Simulation summary

With r2SCAN+rVV10//rev-vdW-DF2, we obtain for Ru(CH2CHCHCH2)(PhEt) adsorbed on Ru(0001) precovered with 7.5 NH per nm² (1.59 nm² cell, PhEt: ethylbenzene) (remark: the same calculation in rev-vdW-DF2 missed its lab check on clean surfaces; an adsorbate's ring lies on the surface, and has nearly left its metal; the layer has a lower arrangement that the search missed) a chemisorption or physisorption energy (negative if bound) of -2.09 eV.